Computed values

Formula  Symmetry  Theory  Magnetic moment [μ_B/atom]
NiFeSe4  P21/c  r2SCAN  0.0
orthorhombic CsAuUS3  #63  r²SCAN+rVV10  0.3
CaLa2YCo  P4/mmm  r2SCAN  0.0
hexagonal Ba2CrNbO6  #194  r²SCAN+U  0.0